DFT results

compound  space group  case  functional  remark  energy of formation [eV]
Cr$_4$MnMgSe$_8$  F-43m  neutral Cr vacancy ($\mathrm{V_{Cr}}$), 28-atom cell, chemical potentials of the pure elements  PBEsol  -  2.3
AlAu$_3$Pd  C2/m  neutral Pd antisite on the Au site ($\mathrm{Pd_{Au}}$) (next to 1 Al, 7 Au and 4 Pd), 30-atom cell, chemical potentials of the pure elements  PBEsol  -  -0.2
Ga$_2$InTe$_4$  I-4  neutral Te vacancy ($\mathrm{V_{Te}}$), 35-atom cell, chemical potentials of the pure elements  PET-OMAD-S (machine-learned potential)  -  -0.7
Ti5Al2N3  R-3m  neutral Ti interstitial, 40-atom cell, from the pure elements  HSE06  doubtful: it includes the strain energy of another functional's geometry  4.5
K2Li2SeTe  P4mm  neutral Se-on-Te antisite, 48-atom cell, from the pure elements  r2SCAN+D4+SOC  doubtful: it includes the strain energy of another functional's geometry  -0.5
W2TiMoTe8  P-6m2  neutral Te interstitial, 36-atom cell, from the pure elements  MACE-MPA-0 (machine-learned potential)  doubtful: it includes the strain energy of another functional's geometry  1.9
FeCu$_2$SiSe$_4$  Fmm2  neutral Cu antisite on the Fe site ($\mathrm{Cu_{Fe}}$), 32-atom cell, chemical potentials of the pure elements  vdW-DF2  doubtful: it includes the strain energy of another functional's geometry  -0.4
TaWSSe3  P-3m1  neutral S vacancy, 36-atom cell, from the pure elements  PET-MAD-S 1.6 (machine-learned potential)  doubtful: it includes the strain energy of another functional's geometry  4.0
Sc3MoN4  P2/c  neutral Mo vacancy, 32-atom cell, from the pure elements  r2SCAN+SOC  doubtful: it includes the strain energy of another functional's geometry  3.1
AuNa$_3$K$_2$O$_4$  C2/m  neutral Na vacancy ($\mathrm{V_{Na}}$) (site 1 of 2), 30-atom cell, chemical potentials of the pure elements  PBEsol  -  2.9
tantalum carbosulfide (Ta$_2$CS$_2$)  -  neutral S vacancy ($\mathrm{V_{S}}$) in a sheet, 35-atom cell, chemical potentials of the pure elements  HSE06  doubtful: it includes the strain energy of another functional's geometry  2.2
AgBa$_3$Sb$_2$O$_9$  P-3m1  neutral Ag antisite on the Sb site ($\mathrm{Ag_{Sb}}$), 45-atom cell, chemical potentials of the pure elements  PET-MAD-S 1.6 (machine-learned potential)  -  5.3
PdFe$_{15}$  Pm-3m  neutral Fe vacancy ($\mathrm{V_{Fe}}$) (site 1 of 4), supercell of 32 atoms, under iron-rich conditions  PET-OMat-S (machine-learned potential)  -  1.8
AlGaPdRu  Pmmm  neutral Ru antisite on the Pd site ($\mathrm{Ru_{Pd}}$), 32-atom cell, chemical potentials of the pure elements  r2SCAN  -  0.1
Al$_7$Ni$_5$Rh$_2$  P2/m  neutral Ni antisite on the Al site ($\mathrm{Ni_{Al}}$) (site 4 of 4), 28-atom cell, chemical potentials of the pure elements  r2SCAN  -  1.7
V$_2$MgO$_2$F$_8$  -  neutral vanadium vacancy ($\mathrm{Vac_{V}}$) in a sheet, 26-atom cell, chemical potentials of the pure elements  PBEsol  -  15.4
Bi$_4$Rh  C2/m  neutral Bi vacancy ($\mathrm{V_{Bi}}$), supercell of 30 atoms, under rhodium-rich conditions  r2SCAN  -  0.4
LiMgN  F-43m  neutral Li vacancy, 48-atom cell, from the pure elements  PET-OMat-S (machine-learned potential)  -  1.4
Nb$_2$Ta$_3$HfN$_6$  P3m1  neutral Nb vacancy ($\mathrm{V_{Nb}}$) (site 1 of 2), 48-atom cell, chemical potentials of the pure elements  r2SCAN+SOC  doubtful: it includes the strain energy of another functional's geometry  2.3
ZnCa$_4$Ba  P4/mmm  neutral interstitial B atom ($\mathrm{B_{i}}$), 24-atom cell, chemical potentials of the pure elements  r2SCAN  -  0.9
Ti$_2$As  P31m  neutral Ti vacancy ($\mathrm{V_{Ti}}$) (12-fold site), supercell of 54 atoms, under arsenic-rich conditions  LDA  doubtful: it includes the strain energy of another functional's geometry  -0.3
SnGe$_9$Si$_2$  P-4m2  neutral interstitial F atom ($\mathrm{F_{i}}$), 48-atom cell, chemical potentials of the pure elements  WC  doubtful: it includes the strain energy of another functional's geometry  -2.1
Li4RuH6  R-3c  neutral Li vacancy (8-fold site), 44-atom cell, from the pure elements  r2SCAN+rVV10  doubtful: it includes the strain energy of another functional's geometry  3.1
In$_4$AuBa$_2$Ge$_3$  P-4m2  neutral Ba vacancy ($\mathrm{V_{Ba}}$), 30-atom cell, chemical potentials of the pure elements  PET-OMAD-S (machine-learned potential)  -  2.8